Calculated properties

Q: What does ωB97X-D3(BJ) give for gaseous CH2Br2⁻ (doublet, in loosely held pieces, anion of: dibromomethane)?
A: The shortest carbon–hydrogen distance is 1.089 Å and the shortest carbon–bromine distance is 1.862 Å.

Task: estimate the PBE0-D3(BJ) result for gaseous CH3NCHC(CH2)OH.
Answer: shortest C–H bond 1.080 Å, maximum C-H bond length 1.10 Å, minimum C–C bond length 1.330 Å, d_max(C-C) 1.46 Å, C-O interatomic distance 1.34 Å and O-H interatomic distance 0.97 Å

Q: What does PBE0-D3(BJ) give for gaseous cyclo[C(CH2CH3)(SiCl3)CHCHCHCH]?
A: The shortest C–H bond is 1.080 Å, the maximum C-H bond length is 1.09 Å, the minimum C–C bond length is 1.350 Å, the d_max(C-C) is 1.53 Å, the Si-C interatomic distance is 1.89 Å and the shortest Si–Cl bond is 2.030 Å.

Q: What does ωB97X-D3(BJ) give for gaseous CH2I2⁻ (doublet, in loosely held pieces, anion of: diiodomethane)?
A: The shortest carbon–hydrogen distance is 1.079 Å and the shortest carbon–iodine distance is 2.039 Å.